Computed values

PBE run on orthorhombic HgSiS3 (F222) finished: magnetic moment = 0.00 μB/atom